Calculated properties

Hf0.5Zr0.5O2:(Y,H) in the polar Pca2₁ phase, 6.25% cation-site Y and 3.12% anion-site H (fully relaxed at zero stress, one Hf15Zr15Y2O62H2 special quasirandom structure, uniform switching path that exchanges the polar and spacer layers) was studied in r2SCAN+rVV10 (remark: not checked against measurements), where its energy of the reversed state relative to the start, with the dopants left in place equals 24.9 meV per formula unit and its spontaneous polarization (half the charge switched along c) equals 50.8 μC/cm².
Within HSE06 on r2SCAN+rVV10 geometries, zinc blende AlN co-doped with 4.17% Be and 4.17% Si on the cation sites (no applied stress, one SQS realization with cell contents Al44Be2Si2N48) (remark: not checked against measurements) is found to have an energy relative to the wurtzite phase of 55.9 meV per formula unit.
A Li–Mg defect pair (Li_{i}–Mg_{Zn}) in ZnO (charge +1, Cs symmetry, local vibrational mode: the 2nd highest of 5) was studied in DFT (r2SCAN) (remark: its lab check passed, but had no case like this; may lie within the host's longitudinal optical band), where its isotope shift of the harmonic wavenumber (⁶Li in place of ⁷Li at the defect's Li) equals 18.0 cm-1.
The band of the skeletal bend at C bonded to three C and Ru (2 modes per cell) at the reacting site after the step Ru(dmbd)(CO)3 → Ru(dmbd)(CO)2* + CO (dmbd = 2,3-dimethylbutadiene) on β-Si3N4(0001) with 6.0 NH2 and 6.0 NH per nm² (1.5 nm² cell) was studied in DFT-PBEsol (remark: not checked against measurements; the product may have lower forms), where its infrared intensity (per cell, field normal to the surface) equals 0.7 km/mol.
Cl on C's site next to vanadium (V, which isn't a vacancy) on Si's site in 4H-SiC in P63mc (4H polytype, charge 0, spin 1, on the quasi-cubic site of C and the quasi-cubic site of Si, about Cs symmetry, nucleus: Si with 4 C at 1.84 to 1.90 Å, 3.16 Å from the atom with the most spin, mean of 4 alike) was studied in PBEsol on HSE06 geometries, where its net spin on the atom (in its Voronoi cell) equals 0.009 electrons.
Within ωB97M-V//ωB97X-D3(BJ), the gas-phase dissociative ionization e⁻ + Ti(NCO)(NMe2)3 → Ti(NMe2)3 + NCO⁺ + 2 e⁻ (remark: not checked against measurements) is found to have a thermochemical threshold energy at 0 K of 16.48 eV.
an intermediate of the gas-phase ligand exchange ScCp2Cl + Zn(C2H5)2 → Sc(C2H5)Cp2 + Zn(C2H5)Cl (singlet, not on the pathway, new bonds present alongside those to be cleaved) was studied in r2SCAN-D4//ωB97X-D3(BJ) (remark: not checked against measurements), where its enthalpy at 298 K relative to the separated reactants equals -77.0 kJ/mol.
Within rev-vdW-DF2, further Al atom added to Rh(111) with an existing Al coverage of 11.4 atoms nm⁻² (in-plane cell area 1.57 nm²) (remark: the surface itself rearranges; the layer has a lower arrangement that the search missed; the search may have missed a lower arrangement of the layer) is found to have a net Bader charge on the adsorbate of 0.96 e, a work function change on adsorption of 0.00 eV and a highest harmonic wavenumber of the adsorbate of 252 cm-1.
Within r2SCAN+rVV10, a Si dangling bond (backed by two Si and one O) near the interface of HfSiO4 on Si(001) (0.6 Å into the Si from interface 2, the lower (001) face of Si against HfSiO4, total charge 0, reaction: Si-H + HF → Si-F + H2) (remark: one path at one site in one model; an end point may not be fully relaxed; more than one step, with one saddle converged; HSE06 and r2SCAN have different tops; not checked against measurements) is found to have an energy of the transition state relative to the neutral passivated site alone and HF in the gas of 0.94 eV.
Within collision-limit rate theory on PW6B95-D3(BJ)//ωB97X-D3(BJ), gas-phase ligand exchange between HfH3I and AlH3 to form HfH4 and AlH2I (remark: not checked against measurements; no saddle was found, and the real rate may be far lower; the pair may be trapped as a complex) is found to have a log10 of an upper bound on the rate constant in cm³ molecule⁻¹ s⁻¹ (100 °C, high-pressure limit) of -17.2, a log10 of an upper bound on the rate constant in cm³ molecule⁻¹ s⁻¹ (200 °C, high-pressure limit) of -15.6, a log10 of an upper bound on the rate constant in cm³ molecule⁻¹ s⁻¹ (300 °C, high-pressure limit) of -14.5 and a log10 of an upper bound on the rate constant in cm³ molecule⁻¹ s⁻¹ (400 °C, high-pressure limit) of -13.7.
oxygen vacancy in 2:1:1 amorphous In-Ga-Zn oxide (In:Ga:Zn cation ratio) (sample #5 (171 atoms), Fermi level at the CBM, relative to ½O2) was studied in HISS (remark: a learned potential made the glass; not checked against measurements), where its formation energy at the most stable site (charge +2) equals 2.74 eV.
The ligand transfer F* + Ga(NMe2)3 → NMe2* + GaF(NMe2)2, which hands NMe2 to a top Al atom (originally bonded to 2 O and 2 F) on amorphous Al2O3 with 7.2 F per nm² (1.11 nm² cell) was studied in r2SCAN+rVV10 (remark: not checked against measurements; one patch of a glass that a learned potential made; the surface is metastable, as it has a lower form), where its adsorption energy before reaction (negative if bound) equals -2.17 eV, its reaction energy (from the separated reactants to the separated products) equals 0.26 eV, its reaction energy (from the separated reactants to the adsorbed products, before desorption) equals -1.25 eV and its desorption energy of the gaseous product equals 1.52 eV.
Be_{i} migration in Hf in #194 was studied in PBEsol on r2SCAN geometries (remark: not checked against measurements; activation energies built on it missed their lab check), where its migration barrier (along [001]) equals 0.85 eV and its migration barrier (in all three dimensions) equals 0.94 eV.
the one-electron reduction of aqueous [WOF4(H2O)] to [WOF4(H2O)]⁻ was studied in r2SCAN-D4/SMD//B3LYP-D4 with no outer waters and a literature proton hydration energy (remark: the same calculation in ωB97M-V/SMD missed its lab check; the method's mean absolute error on like measurements is 0.26 V), where its standard reduction potential vs SHE equals -0.40 V.
Within ωB97M-V//ωB97X-D3(BJ), SiCl(CH3)2(NH2) + NH3 → SiCl(CH3)(NH2)2 + CH4 (gas-phase protonolysis) is found to have a Eckart tunneling factor at the highest transition state (100 °C) of 5.8, a Eckart tunneling factor at the highest transition state (200 °C) of 2.6, a Eckart tunneling factor at the highest transition state (300 °C) of 1.8 and a Eckart tunneling factor at the highest transition state (400 °C) of 1.5.
Within RPBE//rev-vdW-DF2, the reaction Si2H6* + Cl* → SiH3SiH2* + HCl* on Si-terminated TaSi2(10-12) precovered with 9.2 Cl per nm² (1.53 nm² cell) (remark: the layer has a lower arrangement that the search missed; the barrier may be too high, as the path starts above the reactants' lowest state; the surface itself rearranges; may include a further rebuilding of the surface; the layer is metastable; the clean surface was searched harder than the layer; it binds differently on the clean surface) is found to have an energy of the transition state less that on the clean surface, both relative to the gas of 3.67 eV.